When CdHg3SSe2Te (Cm) is calculated with rVV10 (remark: doubtful: it includes the strain energy of another functional's geometry), the energy relative to the composition-weighted average of Cd4SSe2Te and Hg4SSe2Te in their I-42m forms is 2.668 meV atom⁻¹.